Calculated properties

[rev-vdW-DF2] one vanadium atom on an unsupported 1H-phase TaS₂ monolayer with one sulfur vacancy on the upper side, adsorbed from below: Bader partial charge of vanadium = 1.01 e, Hirshfeld moment on V = 0.52 Bohr magnetons, total magnetization = 0.82 Bohr magnetons, minimum V–S distance = 2.21 Å, minimum V–Ta distance = 2.80 Å
[r2SCAN+rVV10] one V atom on free-standing monolayer 1H-WS2 with two S vacancies, one in each face and as close as they can be, where it lands: Bader partial charge of vanadium = 0.89 e, Hirshfeld moment on V = 1.38 Bohr magnetons, total magnetization = 1 Bohr magnetons, minimum V–W distance = 2.54 Å
[r2SCAN on r2SCAN+rVV10 geometries] silanol-terminated SiO₂ (α-cristobalite, (101) face) with 4.9 single ≡Si–OH sites per nm², V atom (in C6H14O3V; bonded to 3 O, and to O of the surface) of the adsorbed product of the step O-H* + VO(OiPr)3 → O-VO(OiPr)2* + iPrOH, adsorbed at an areal density of 0.61/nm² (remark: the product may have lower forms): Bader effective charge of vanadium in the ground state = 2.20 e, Bader charge of V with the core hole (hole charge included) = 1.91 e, adsorbate's uptake of Bader electrons in response to core ionisation (overstates the charge transfer) = 0.33
[r²SCAN] Cu (Fm3̄m), V replacing Cu at the coherent twin interface with (111) twin plane: vanadium Bader net charge at the nearest site to the fault plane = 1.01 e, dNN(V), site closest to fault plane = 2.559 Å, QTAIM charge of V at a site remote from the fault = 1.02 e, nearest-neighbor distance of V far from the fault = 2.557 Å, defect relaxation volume away from the fault, in the bulk-like region = 3.9 Å³
[r2SCAN+rVV10] one V atom on suspended single-layer 1H-MoS₂ containing one Mo vacancy, as adsorbed: Bader partial charge of vanadium = 1.35 e, Hirshfeld moment on V = 2.14 Bohr magnetons, total magnetization = 1 Bohr magnetons, minimum V–S distance = 2.20 Å
[r²SCAN] Ru (P6₃/mmc), Ru-site V at the energy barrier top for 1/3[11̄00] shear on (0001): vanadium Bader net charge at the nearest site to the fault plane = 1.15 e, dNN(V), site closest to fault plane = 2.616 Å, QTAIM charge of V at a site remote from the fault = 1.17 e, nearest-neighbor distance of V far from the fault = 2.624 Å, defect relaxation volume away from the fault, in the bulk-like region = -0.4 Å³
[r²SCAN] V on W's site in amorphous W2N, mean over sites (remark: a learned potential made the glass): Bader partial charge of vanadium = 0.91 e, V Bader volume = 10.6 Å³, magnetic moment of V = 0.1 Bohr magnetons, nearest-neighbour distance from V = 2.31 Å